First-principles data

Formula & Case & Functional & Remark & Ground-state Bader charge of Cl [e] & net Bader charge of the core-ionized chlorine atom, core-hole charge included [e] & Bader electrons gained by the adsorbate upon core-hole creation (overestimates the charge transfer) \\
\hline
clean W(110) surface & Cl atom (bonded to 3 W of the surface) of the adsorbed product of the step BCl3 → BCl2* + Cl*, adsorbed at a surface density of 0.88 × 10¹⁴ per cm² & r2SCAN on r2SCAN+rVV10 geometries & the product may have lower forms & -0.64 & -0.13 & 0.53 \\